Task: estimate the r2SCAN shifted to the HSE06 gap result for monoclinic Na3HO [P21/m].
Answer: photon energy hν at the 1 per micron onset of direct absorption 3.58 eV, theoretical onset–gap separation (E_onset − E_gap) 0.05 eV, photon energy hν at the 10 per micron onset of direct absorption 4.26 eV, α at 589 nm (direct transitions only) 0.00 per μm and ideal solar conversion efficiency of a 0.5 micron thick PV cell without phonon-assisted absorption 0.9 %

Q: What does r2SCAN+U shifted to the HSE06 gap give for monoclinic K5NaCe2(SO4)6 [C2/m]?
A: The photon energy hν at the 1 per micron onset of direct absorption is 6.97 eV, the theoretical onset–gap separation (E_onset − E_gap) is 2.14 eV, the photon energy hν at the 10 per micron onset of direct absorption is 8.08 eV, the α at 589 nm (direct transitions only) is 0.00 per μm and the ideal solar conversion efficiency of a 0.5 micron thick PV cell without phonon-assisted absorption is 0.0 %.

Q: What does r2SCAN+rVV10 shifted to the HSE06 gap give for C10H10N4O [Cc]?
A: The photon energy hν at the 1 per micron onset of direct absorption is 3.58 eV, the theoretical onset–gap separation (E_onset − E_gap) is 0.30 eV, the photon energy hν at the 10 per micron onset of direct absorption is 3.69 eV, the α at 589 nm (direct transitions only) is 0.00 per μm and the ideal solar conversion efficiency of a 0.5 micron thick PV cell without phonon-assisted absorption is 1.3 %.

Task: estimate the r2SCAN+rVV10 shifted to the HSE06 gap result for triclinic Na3BiO(OH)4·2H2O [P-1].
Answer: photon energy hν at the 1 per micron onset of direct absorption 5.49 eV, theoretical onset–gap separation (E_onset − E_gap) 0.08 eV, photon energy hν at the 10 per micron onset of direct absorption 5.64 eV, α at 589 nm (direct transitions only) 0.00 per μm and ideal solar conversion efficiency of a 0.5 micron thick PV cell without phonon-assisted absorption 0.0 %

Q: What does r2SCAN+U shifted to the HSE06 gap give for monoclinic BiMn3(BO3)4 [C2]?
A: The photon energy hν at the 1 per micron onset of direct absorption is 3.12 eV, the theoretical onset–gap separation (E_onset − E_gap) is 0.27 eV, the photon energy hν at the 10 per micron onset of direct absorption is 3.98 eV, the α at 589 nm (direct transitions only) is 0.00 per μm and the ideal solar conversion efficiency of a 0.5 micron thick PV cell without phonon-assisted absorption is 3.5 %.

Task: estimate the r2SCAN+rVV10 shifted to the HSE06 gap result for monoclinic HgBrCl [P21/m].
Answer: photon energy hν at the 1 per micron onset of direct absorption 3.73 eV, theoretical onset–gap separation (E_onset − E_gap) 0.37 eV, photon energy hν at the 10 per micron onset of direct absorption 4.43 eV, α at 589 nm (direct transitions only) 0.00 per μm and ideal solar conversion efficiency of a 0.5 micron thick PV cell without phonon-assisted absorption 0.5 %

Task: estimate the r2SCAN shifted to the HSE06 gap result for tetragonal LSAO [I4mm].
Answer: photon energy hν at the 1 per micron onset of direct absorption 5.21 eV, theoretical onset–gap separation (E_onset − E_gap) 0.65 eV, photon energy hν at the 10 per micron onset of direct absorption 6.31 eV, α at 589 nm (direct transitions only) 0.00 per μm and ideal solar conversion efficiency of a 0.5 micron thick PV cell without phonon-assisted absorption 0.0 %

Q: What does r2SCAN shifted to the HSE06 gap give for KBr2F11 [I4/mcm]?
A: The photon energy hν at the 1 per micron onset of direct absorption is 4.47 eV, the theoretical onset–gap separation (E_onset − E_gap) is 0.01 eV, the photon energy hν at the 10 per micron onset of direct absorption is 4.49 eV, the α at 589 nm (direct transitions only) is 0.00 per μm and the ideal solar conversion efficiency of a 0.5 micron thick PV cell without phonon-assisted absorption is 0.0 %.

Q: What does r2SCAN+U shifted to the HSE06 gap give for MnVF5·2H2O [Imma]?
A: The photon energy hν at the 1 per micron onset of direct absorption is 4.22 eV, the theoretical onset–gap separation (E_onset − E_gap) is 0.68 eV, the photon energy hν at the 10 per micron onset of direct absorption is 6.27 eV, the α at 589 nm (direct transitions only) is 0.00 per μm and the ideal solar conversion efficiency of a 0.5 micron thick PV cell without phonon-assisted absorption is 0.1 %.

Q: What does r2SCAN shifted to the HSE06 gap give for rhombohedral sodium indate [R-3m]?
A: The photon energy hν at the 1 per micron onset of direct absorption is 4.05 eV, the theoretical onset–gap separation (E_onset − E_gap) is 0.45 eV, the photon energy hν at the 10 per micron onset of direct absorption is 4.53 eV, the α at 589 nm (direct transitions only) is 0.00 per μm and the ideal solar conversion efficiency of a 0.5 micron thick PV cell without phonon-assisted absorption is 0.1 %.

Q: What does r2SCAN shifted to the HSE06 gap give for orthorhombic Dy(SO4)F [Pnma] (remark: 4f levels left out)?
A: The photon energy hν at the 1 per micron onset of direct absorption is 8.23 eV, the theoretical onset–gap separation (E_onset − E_gap) is 0.06 eV, the photon energy hν at the 10 per micron onset of direct absorption is 8.58 eV, the α at 589 nm (direct transitions only) is 0.00 per μm and the ideal solar conversion efficiency of a 0.5 micron thick PV cell without phonon-assisted absorption is 0.0 %.

Q: What does r2SCAN+U shifted to the HSE06 gap give for Na3MnGa3O8 [R-3m]?
A: The photon energy hν at the 1 per micron onset of direct absorption is 4.35 eV, the theoretical onset–gap separation (E_onset − E_gap) is 0.21 eV, the photon energy hν at the 10 per micron onset of direct absorption is 4.49 eV, the α at 589 nm (direct transitions only) is 0.00 per μm and the ideal solar conversion efficiency of a 0.5 micron thick PV cell without phonon-assisted absorption is 0.0 %.

Task: estimate the r2SCAN shifted to the HSE06 gap result for Li2B12H12 [P21/c].
Answer: photon energy hν at the 1 per micron onset of direct absorption 7.50 eV, theoretical onset–gap separation (E_onset − E_gap) 0.62 eV, photon energy hν at the 10 per micron onset of direct absorption 7.80 eV, α at 589 nm (direct transitions only) 0.00 per μm and ideal solar conversion efficiency of a 0.5 micron thick PV cell without phonon-assisted absorption 0.0 %

Task: estimate the r2SCAN shifted to the HSE06 gap result for K3OsH7 [Fmm2].
Answer: photon energy hν at the 1 per micron onset of direct absorption 4.50 eV, theoretical onset–gap separation (E_onset − E_gap) 0.47 eV, photon energy hν at the 10 per micron onset of direct absorption 5.45 eV, α at 589 nm (direct transitions only) 0.00 per μm and ideal solar conversion efficiency of a 0.5 micron thick PV cell without phonon-assisted absorption 0.0 %

Task: estimate the r2SCAN shifted to the HSE06 gap result for Na2AcIO6 [P21/c].
Answer: photon energy hν at the 1 per micron onset of direct absorption 4.99 eV, theoretical onset–gap separation (E_onset − E_gap) 0.49 eV, photon energy hν at the 10 per micron onset of direct absorption 5.79 eV, α at 589 nm (direct transitions only) 0.00 per μm and ideal solar conversion efficiency of a 0.5 micron thick PV cell without phonon-assisted absorption 0.0 %

Task: estimate the r2SCAN shifted to the HSE06 gap result for trigonal ScAlWO6 [P-31c].
Answer: photon energy hν at the 1 per micron onset of direct absorption 4.43 eV, theoretical onset–gap separation (E_onset − E_gap) 0.05 eV, photon energy hν at the 10 per micron onset of direct absorption 4.66 eV, α at 589 nm (direct transitions only) 0.00 per μm and ideal solar conversion efficiency of a 0.5 micron thick PV cell without phonon-assisted absorption 0.0 %

Q: What does r2SCAN+U+rVV10 shifted to the HSE06 gap give for trigonal KSrCrCl6 [P-31c]?
A: The photon energy hν at the 1 per micron onset of direct absorption is 4.37 eV, the theoretical onset–gap separation (E_onset − E_gap) is 0.05 eV, the photon energy hν at the 10 per micron onset of direct absorption is 4.99 eV, the α at 589 nm (direct transitions only) is 0.00 per μm and the ideal solar conversion efficiency of a 0.5 micron thick PV cell without phonon-assisted absorption is 0.0 %.

Q: What does r2SCAN shifted to the HSE06 gap give for ScAl7N8 [Cm]?
A: The photon energy hν at the 1 per micron onset of direct absorption is 5.42 eV, the theoretical onset–gap separation (E_onset − E_gap) is 0.07 eV, the photon energy hν at the 10 per micron onset of direct absorption is 5.96 eV, the α at 589 nm (direct transitions only) is 0.00 per μm and the ideal solar conversion efficiency of a 0.5 micron thick PV cell without phonon-assisted absorption is 0.0 %.

Task: estimate the r2SCAN+U shifted to the HSE06 gap result for trigonal RbMgUBr6 [P-31c].
Answer: photon energy hν at the 1 per micron onset of direct absorption 3.03 eV, theoretical onset–gap separation (E_onset − E_gap) 0.00 eV, photon energy hν at the 10 per micron onset of direct absorption 3.60 eV, α at 589 nm (direct transitions only) 0.00 per μm and ideal solar conversion efficiency of a 0.5 micron thick PV cell without phonon-assisted absorption 3.9 %

Q: What does r2SCAN+rVV10 shifted to the HSE06 gap give for monoclinic NaIn(IO3)4 [P21/c]?
A: The photon energy hν at the 1 per micron onset of direct absorption is 4.69 eV, the theoretical onset–gap separation (E_onset − E_gap) is 0.19 eV, the photon energy hν at the 10 per micron onset of direct absorption is 4.83 eV, the α at 589 nm (direct transitions only) is 0.00 per μm and the ideal solar conversion efficiency of a 0.5 micron thick PV cell without phonon-assisted absorption is 0.0 %.

Q: What does r2SCAN+U shifted to the HSE06 gap give for monoclinic V(BF4)2 [C2/c]?
A: The photon energy hν at the 1 per micron onset of direct absorption is 8.96 eV, the theoretical onset–gap separation (E_onset − E_gap) is 3.68 eV, the photon energy hν at the 10 per micron onset of direct absorption is 10.75 eV, the α at 589 nm (direct transitions only) is 0.00 per μm and the ideal solar conversion efficiency of a 0.5 micron thick PV cell without phonon-assisted absorption is 0.0 %.

Q: What does r2SCAN+rVV10 shifted to the HSE06 gap give for KPH2Cl8 [P-1]?
A: The photon energy hν at the 1 per micron onset of direct absorption is 3.55 eV, the theoretical onset–gap separation (E_onset − E_gap) is 0.20 eV, the photon energy hν at the 10 per micron onset of direct absorption is 4.17 eV, the α at 589 nm (direct transitions only) is 0.00 per μm and the ideal solar conversion efficiency of a 0.5 micron thick PV cell without phonon-assisted absorption is 1.1 %.

Task: estimate the r2SCAN shifted to the HSE06 gap result for orthorhombic Y2MgS4 [Pnma].
Answer: photon energy hν at the 1 per micron onset of direct absorption 3.97 eV, theoretical onset–gap separation (E_onset − E_gap) 0.46 eV, photon energy hν at the 10 per micron onset of direct absorption 4.33 eV, α at 589 nm (direct transitions only) 0.00 per μm and ideal solar conversion efficiency of a 0.5 micron thick PV cell without phonon-assisted absorption 0.2 %

Q: What does r2SCAN shifted to the HSE06 gap give for monoclinic AgCuF3 [C2/m]?
A: The photon energy hν at the 1 per micron onset of direct absorption is 3.29 eV, the theoretical onset–gap separation (E_onset − E_gap) is 0.11 eV, the photon energy hν at the 10 per micron onset of direct absorption is 3.50 eV, the α at 589 nm (direct transitions only) is 0.00 per μm and the ideal solar conversion efficiency of a 0.5 micron thick PV cell without phonon-assisted absorption is 2.3 %.